Simulation summary

Task: estimate the r2SCAN meta-GGA result for the CSe4Y5(3 1 0) surface [I4/m].
Answer: vacuum work function 2.55 eV

Task: estimate the r2SCAN meta-GGA result for As2KOTi2 [P4/mmm] (remark: the magnetic order is undecided).
Answer: magnetization M 0.11 Bohr magnetons per atom

Task: estimate the r²SCANh result for Lu14AgBi16InO48 [P1].
Answer: magnetization M 0.00 Bohr magnetons per atom

Task: estimate the r2SCAN meta-GGA result for the B10HgNb2O2Ti4(0001) surface [P-6m2].
Answer: E_surf 0.19 J/m²